r2SCAN+rVV10 with HSE06 band edges run on P63mc PbI2(0001) [4H polytype] on Pnma SnS(100) finished: ΔE_v (film relative to the substrate) = -1.74 eV, ΔE_c (film relative to the substrate) = -0.772 eV
r2SCAN+rVV10 with HSE06 band edges run on I4/mmm La2O2Te(101) on C2/m CuNbO3(110) finished: ΔE_v (film relative to the substrate) = 1.78 eV, ΔE_c (film relative to the substrate) = 2.16 eV
r2SCAN+rVV10 with HSE06 band edges run on I4/mcm SrS2(100) on Fd-3m Si(100), fit 2 finished: ΔE_v (film relative to the substrate) = -0.254 eV, ΔE_c (film relative to the substrate) = 1.01 eV
r2SCAN+rVV10 with HSE06 band edges run on chromium triiodide (0001)/RbLuSe2(0001) finished: ΔE_v (film relative to the substrate) = -0.918 eV, ΔE_c (film relative to the substrate) = -2.09 eV